We ran DFT (PBEsol) on HgSe in Pmmn, no. 59 and found that its energy of formation is -0.1 eV per atom. Experimentally, HgSe (sphalerite, F-43m) has a formation enthalpy of -58.6 kJ/mol.

We ran r2SCAN meta-GGA on S₈Ti₃V in Immm, no. 71 and found that its energy of formation is -1.3 eV per atom.

When Ag₂BaIn₂Mg in P3̄m1, no. 164 is calculated with DFT (PBEsol), the energy of formation is -0.3 eV per atom.

When CdO₃Sr₂ in P3̄m1, no. 164 is calculated with r2SCAN meta-GGA, the energy of formation is -2.4 eV per atom.

When As₅LaY₄ in C2/m, no. 12 is calculated with DFT (PBEsol), the energy of formation is -1.6 eV per atom.

When AlAsIn₅P₃Sb₂ in Pm, no. 6 is calculated with DFT (PBEsol), the energy of formation is -0.2 eV per atom.

We ran r2SCAN meta-GGA on Ir3Cu2 in R-3m and found that its energy of formation is 0.1 eV per atom.

We ran rVV10 on an atomically thin sheet of InSiTe₃ in C2/m, no. 12 (1 monolayer) and found that its energy of formation is -0.1 eV per atom.

We ran DFT-LDA on ZrTi2WC4 in C2/m (remark: doubtful: it includes the strain energy of another functional's geometry) and found that its energy of formation is -0.7 eV per atom.

We ran rev-vdW-DF2 on a sheet of Ge2SeTe in Pmc21 (1 layer) and found that its energy of formation is 0.0 eV per atom.

We ran MACE-MPA-0 (machine-learned potential) on CuLaS₂ in P3m1, no. 156 and found that its energy of formation is -1.4 eV per atom.

When BiInSe₃ in Pnma, no. 62 is calculated with HSE06 hybrid DFT, the energy of formation is -0.5 eV per atom.